Within PET-OMAD-S (machine-learned potential), Au5Zn4Al (P4/mmm) is found to have a frequency of the lowest Γ-point optical mode (negative values denote imaginary frequencies) of 34.15 1/cm.
Within DFT (PBEsol), TiAg5 (Cmmm) is found to have a net magnetization of 0.17 μB/atom.
Within AM05, tetragonal K1 Nb1 O4 Rb2 (I-42m, tetragonal) is found to have a volume of 23.7 Å3/atom.
rhombohedral La1 Li1 O2 (R-3m, rhombohedral) was studied in RPA@r2SCAN (remark: doubtful: it includes the strain energy of another functional's geometry), where its ΔHf equals -2.78 eV atom⁻¹.
orthorhombic Ga1 Pt2 Sn1 (Fdd2, orthorhombic) was studied in DFT (PBEsol), where its D(E) averaged from about 0.4 eV below to about 0.4 eV above EF equals 0.338 states/eV per atom, its Voigt–Reuss–Hill shear modulus equals 43.15 GPa, its aggregate Young's modulus Y (VRH) equals 117.5 GPa, its VRH Poisson's ratio equals 0.362, its polycrystalline longitudinal sound velocity equals 3.882 km/s and its polycrystalline shear wave velocity equals 1.806 km/s.
rhombohedral Ag3 Cu1 F8 (R-3m, rhombohedral) was studied in PET-MAD-S 1.6 (machine-learned potential), where its volume equals 12.6 Å3/atom.
Hg2Zn4S3Se3 (P3m1) was studied in MACE-MPA-0+D3(BJ) (machine-learned potential), where its ΔHf equals -0.56 eV atom⁻¹.
Within WC, SrC2 (P-1) (on the lattice of CaC2) is found to have a frequency of the lowest Γ-point optical mode (negative values denote imaginary frequencies) of 244.2 1/cm.
CoAu5 (P4/mmm) was studied in MACE-MPA-0 (machine-learned potential), where its Voigt–Reuss–Hill shear modulus equals 25.65 GPa, its aggregate Young's modulus Y (VRH) equals 72.51 GPa, its C11 equals 179.0 GPa, its C12 equals 111.0 GPa, its C13 equals 129.6 GPa and its C33 equals 155.4 GPa.
hexagonal Au1 Hg1 Sc1 (P6_3/mmc, hexagonal) was studied in r2SCAN meta-GGA, where its volume equals 19.8 Å3/atom.
Within r2SCAN meta-GGA, tetragonal Se2 V5 (I4/mmm, tetragonal) ([100]–[001] shear strain: +3%) is found to have a D(E) averaged from about 0.2 eV below to about 0.2 eV above EF of 0.824 states/eV per atom.
Within PET-OMat-S (machine-learned potential), trigonal C1 Nb1 Ti1 (P-3m1, trigonal) (ordering with P-3m1 symmetry, 12% of pairs unlike) is found to have a volume of 13.8 Å3/atom.
Within HISS, trigonal Br1 La1 Ni1 O6 (P312, trigonal) (remark: not the ground state; doubtful) is found to have a hole effective mass (harmonic mean over directions) of 4.876 mₑ.
Within PET-OMat-S+D3(BJ) (machine-learned potential), RuIn3 (P42/mnm) (+2% biaxial strain in the (110) plane) is found to have a total energy per atom referenced to zero strain of 8.868 meV/atom and an average in-plane stress (tensile positive) of 3.079 GPa.
rhombohedral F6 Ge1 W1 (R-3, rhombohedral) was studied in DFT (PBEsol), where its frequency of the lowest Γ-point optical mode (negative values denote imaginary frequencies) equals 77.03 1/cm.
Within r2SCAN0, Cd2HgZn2Te5 (I-4m2) (on the lattice of Mg2HgZn2Te5) is found to have a calculated minimum direct band gap of 2.366 eV.